First-principles data

## monoclinic ZrO2 [P21/c], C on O's site next to Sr on Zr's site, in its lowest form at each charge
DD-r2SCAN results
remark: not checked against measurements
P_min (q = +2, EF at VBM), lowest principal value of the elastic dipole tensor Pij (P > 0 for expansion): 10.0 eV
intermediate principal value of the elastic dipole tensor (positive = expansive) for charge state +2, Fermi level at the VBM: 22.2 eV
P1 in the +2 charge state for EF = Ev (elastic dipole principal values ordered P1 ≥ P2 ≥ P3, positive for dilatation of the crystal): 25.4 eV